First-principles data

[PBE+D3(BJ)] beta-InSe: a-axis length = 4.033 Å, lattice constant c = 16.78 Å, mass per unit volume = 5.448 g/cm3, ⟨dNN⟩ = 2.661 Å; vs experiment: a = 4.005, c = 16.64 Å, density = 5.55 g/cm³ (hexagonal)
[r²SCAN] rhombohedral Bi (#166): a-axis length = 4.534 Å, lattice constant c = 12.37 Å, mass per unit volume = 9.454 g/cm3, ⟨dNN⟩ = 3.073 Å, smallest first-neighbour distance of bismuth = 3.073 Å, first-shell Bi bond distance (max.) = 3.630 Å; vs experiment: a = 4.53, c = 11.8 Å (rhombohedral), density = 9.8 g/cm³ (rhombohedral, 298 K)
[PBE] tetragonal Li₂ZnSnS₄ (#82): a-axis length = 5.684 Å, lattice constant c = 10.86 Å, mass per unit volume = 3.089 g/cm3, ⟨dNN⟩ = 2.393 Å, smallest separation between any tin atom and another atom = 2.429 Å; vs experiment: Li2ZnSnS4 (phase not stated): density = 3.173 g/cm³ (calculated from X-ray cell)
[PBEsol] orthorhombic Fe₅Co₃PtNi (#38), biaxial ε∥ = +1%, (001) plane: a-axis length = 3.587 Å, cell length b = 3.660 Å, lattice constant c = 17.31 Å, mass per unit volume = 10.37 g/cm3, ⟨dNN⟩ = 2.463 Å, smallest first-neighbour distance of iron = 2.432 Å
[PBEsol] LaLuSi2O7 (C2): a-axis length = 7.042 Å, cell length b = 9.032 Å, lattice constant c = 4.734 Å, mass per unit volume = 5.412 g/cm3, ⟨dNN⟩ = 1.758 Å, lattice parameter β (conventional cell) = 100.8 degrees
[PBE] Fe3Ni2 (P4/mmm): a-axis length = 2.496 Å, lattice constant c = 18.29 Å, mass per unit volume = 8.305 g/cm3, ⟨dNN⟩ = 2.496 Å, smallest first-neighbour distance of nickel = 2.496 Å, first-shell Ni bond distance (max.) = 2.523 Å
[PBEsol] tetragonal TaVSe₅ (#107), at 4 GPa: a-axis length = 6.597 Å, lattice constant c = 10.53 Å, mass per unit volume = 4.541 g/cm3, ⟨dNN⟩ = 2.277 Å, mean Se-site bond distance (CN = 2) = 2.341 Å
[PBEsol] rhombohedral GaAlAsSb (#160), under uniaxial strain of -1% in the [0001] direction: a-axis length = 4.180 Å, lattice constant c = 20.28 Å, mass per unit volume = 4.763 g/cm3, ⟨dNN⟩ = 2.501 Å, smallest first-neighbour distance of antimony = 2.591 Å, first-shell Sb bond distance (max.) = 2.654 Å